According to DFT (r2SCAN), the (1 0 0) surface of CeO$_{6}$OsRa$_{2}$ in Fm-3m (on: cation) has an adsorption energy of atomic oxygen on a metal or metalloid cation of -0.39 eV. At the r2SCAN+U level, the (0 0 1) surface of Ca$_{3}$O$_{20}$V$_{17}$ in C2/m (on: cation) shows an adsorption energy of atomic oxygen on a metal or metalloid cation of -1.19 eV.